{"compound": "LaPtIn", "space_group": "P-62m", "method": "DFT (r2SCAN)", "volume [Å³ per atom]": 24}
{"compound": "Zr₁₀ON₁₀", "space_group": "P3", "method": "DFT (r2SCAN)", "volume [Å³ per atom]": 12}
{"compound": "Zn(NH2)F", "space_group": "Pmm2", "method": "r2SCAN+rVV10", "volume [Å³ per atom]": 9}
{"compound": "Pt10Au3Zn3", "space_group": "Pmma", "method": "DFT (r2SCAN)", "volume [Å³ per atom]": 15}
{"compound": "Bi₁₆GeSi₁₁O₄₇(O₂)", "space_group": "P1", "method": "hybrid DFT (HSE06)", "volume [Å³ per atom]": 15}
{"compound": "Sr₈Bi₃SbO₁₈", "space_group": "P1̄", "method": "DFT (r2SCAN)", "volume [Å³ per atom]": 15}
{"compound": "Ti₂V₃CrB₂C₄", "space_group": "Pmmn", "method": "DFT (r2SCAN)", "volume [Å³ per atom]": 9}
{"compound": "In₂W₂O₇", "space_group": "Pbam", "method": "DFT (r2SCAN)", "volume [Å³ per atom]": 15}
{"compound": "aluminum iodate (Al(IO₃)₃)", "space_group": "P6₃", "method": "DFT (r2SCAN)", "volume [Å³ per atom]": 14}
{"compound": "Mg3In28CrN32", "space_group": "P3m1", "method": "DFT (r2SCAN)", "volume [Å³ per atom]": 15}
{"compound": "Al₂₄Ge₅TcO₄₈", "space_group": "P2/m", "method": "DFT (r2SCAN)", "volume [Å³ per atom]": 10}
{"compound": "Ta₄Nb₂RhSe₂", "space_group": "I4/mmm", "method": "rev-vdW-DF2", "volume [Å³ per atom]": 18}